Compound & Symmetry & System & Method & Remark & Result \\
\hline
PbSc2NbO6 (lead scandium niobium oxide) & #155 & - & SevenNet-l3i5 (machine-learned potential) & without LO-TO splitting & ω_max(Γ) 655 1/cm \\
ZrGeSi2O8 & #160 & - & rigid-ion Morse (force field) & without LO-TO splitting & ω_max(Γ) 1163 1/cm \\
Ta3WC4 (tantalum tungsten carbide) & #166 & +1% uniaxial strain along [0001] & GGA-PBEsol & - & cell volume per atom 10.8 Å^3/atom \\
Ti3SeS2 & #8 & - & GFN1-xTB (tight binding) & - & density of states within about 0.2 eV of the Fermi energy 1.994 states/eV per atom \\
CdZnH4 & Cmmm & on the lattice of MgZnH4 & GGA-PBE & - & calculated bandgap 0.35 eV \\
TiMoTe4 (titanium molybdenum telluride) & - & freestanding sheet & PET-OMAD-S (machine-learned potential) & - & ΔHf -0.37 eV atom⁻¹ \\
SnSi3Ge4 & #215 & - & GGA-PBE & - & bulk modulus B 65 GPa \\
rock-salt vanadium(III) nitride & - & - & PET-OMat-S (machine-learned potential) & without LO-TO splitting & ω_max(Γ) 350 1/cm \\
InGaSe2 & P4/mmm & - & PBEsol+D3(BJ) & - & cell volume per atom 21.5 Å^3/atom \\
ScLuTi2O6 (scandium lutetium titanium oxide) & #164 & - & WC & - & density of states within about 0.2 eV of the Fermi energy 0.488 states/eV per atom; spin polarization around the Fermi energy 46.33 %; largest local magnetic moment (spin contribution) 0.271 Bohr magnetons \\
Fe2PtCo & I4/mmm & - & GGA-PBEsol & - & ΔHf -0.07 eV atom⁻¹ \\
SnSiNSb & #156 & at 2 GPa & DFT-LDA & - & density of states within about 0.2 eV of the Fermi energy 0.158 states/eV per atom; average vF 4.683 10⁵ m/s \\